Simulation summary

InGa5Te4S2 (space group #8), sheet, 3L by r2SCAN+D3(BJ) -> average distance from each atom to its closest neighbor 2.484 Å, thickness between the outermost atoms 20.87 Å, average interlayer spacing 7.583 Å
Sr2Rh, (111) film, approximately 8 Å thick, with Na on the outermost Sr sites by DFT-PBEsol -> average distance from each atom to its closest neighbor 2.983 Å, thickness between the outermost atoms 5.965 Å, distance from a substituted site to the nearest host atom in the film 3.156 Å